With ωB97M-V//r²SCAN+rVV10, we obtain for RuCp2 adsorbed on fluorinated α-Al2O3(0001), with 15.3 bridging F per nm² (intact molecule, surface coverage 0.73 nm^-2) (remark: not checked against measurements) an adsorption energy (negative if bound) of -0.48 eV.

With rev-vdW-DF2//r²SCAN+rVV10, we obtain for GaMe3 adsorbed on β-Si3N4(0001) with 6.0 NH2 and 6.0 NH per nm² (intact molecule, surface coverage 0.67 nm^-2) (remark: not checked against measurements) an adsorption energy (negative if bound) of -0.89 eV.

Calculations on Si2H6 adsorbed on hydroxylated α-quartz SiO2(0001) with 9.7 geminal OH groups per nm² (intact molecule, surface coverage 0.70 nm^-2) with r²SCAN+rVV10 (remark: this method missed its lab check) yield an adsorption energy (negative if bound) of -0.32 eV.

With r²SCAN+rVV10, we obtain for acetylacetone (enol) adsorbed on hydroxylated bixbyite In2O3(111), with 3.4 bridging OH per nm² (coverage 0.56 per nm², intact) (remark: not checked against measurements; at best metastable, as a reacted form is lower in r2SCAN+rVV10; a bond of the surface opens) an adsorption energy (negative if bound) of -1.32 eV.